We ran PBE on SrPbHfZrO6 (R3m) (remark: doubtful) and found that its average distance from Sr to its 3 nearest neighbors is 2.662 Å. We ran PBE on a (110) slab of FeCu (P4/mmm) (5.2 Å thick) and found that its computed energy gap is 0.00 eV. We ran PBE on a (0001) film of Mg3Au (about 13 Å thick) and found that its lattice parameter along the a axis is 4.697 Å, its average distance from each atom to its closest neighbor is 2.770 Å and its thickness between the outermost atoms is 11.31 Å. We ran HSE06 on an isolated sheet of GeBi2Te4 (R3m) (1L) (remark: doubtful: the step to a band edge, which was taken from another method's bands, may not hold here) and found that its computed minimum direct energy gap is 0.893 eV. Experiment gives bulk GeBi2Te4 (R-3m) a band gap of 0.18 eV. We ran PBEsol on a neutral Ti antisite on the Si site (7-fold site) in TiNiSi4 (R-3m) (24-atom simulation cell, with respect to the elemental phases) and found that its formation energy E_f is 1.74 eV. We ran PBE+D3(BJ) on an isolated sheet of WSSe (R3m) (1L) and found that its cleavage energy E_cl is 0.59 J/m^2. When a neutral vacancy on the Zn sublattice in ZnGeN2 (R-3m) (cell size N_atoms = 28) is calculated with PBEsol+D3 (remark: doubtful: the moment doesn't fit the electron count, so bands are partly filled on this k-mesh), the net spin magnetic moment per cell is 0.500 Bohr magnetons and the maximum local spin moment is 0.015 Bohr magnetons. We ran PBE+D3(BJ) on Br on the S site (site 1 of 4) in Hf3ZrS8 (C2/m) (12.5% Br-doped) and found that its lattice parameter along the a axis is 24.26 Å, its lattice parameter b is 3.592 Å, its lattice constant c is 6.239 Å, its mean distance between the dopant and its 3 nearest neighbours is 2.757 Å and its relative variation of the volume per atom is 1.370 %. We ran PBE on a (11-20) slab of GaAlSb2 (R3m) (11.0 Å thick) and found that its ionization energy is 4.66 eV. We ran LDA on Si on the P site (site 3 of 3) in Ga3BP3Sb (Pmm2) (sublattice concentration 1/12) and found that its density of states N(E) averaged over approximately E_F ± 0.4 eV is 0.084 states/eV per atom. We ran PBE+D3(BJ) on zinc-blende ZnTe and found that its computed minimum direct energy gap is 1.336 eV. When it is measured, the band gap is 2.28 eV (cubic, 300 K, direct). We ran HSE06 on a neutral P vacancy in In4AsP3 (P-43m) (32-atom cell) (remark: doubtful: the moment doesn't fit the electron count, so bands are partly filled on this k-mesh) and found that its computed widest DOS gap near the Fermi level E_F is 0.362 eV, its computed HOMO-LUMO gap is 0.000 eV, its net spin magnetic moment per cell is 0.500 Bohr magnetons and its maximum local spin moment is 0.034 Bohr magnetons. We ran LDA on a (11-20) slab of Al2CS (R3m) (10.4 Å thick) and found that its electron affinity χ is 3.96 eV. We ran BLYP on Ga4Sc2AlInO12 (P1) (remark: doubtful: it includes the strain energy of another functional's geometry) and found that its E_f is -2.35 eV per atom. When a (100) slab of Li3PS4 (I-42m) (14.0 Å thick) is calculated with r2SCAN, the ionization energy is 6.04 eV. When a sheet of WSTe (P-3m1) (3 layers) is calculated with PBE+D3(BJ) (remark: doubtful), the ionization energy is 4.97 eV.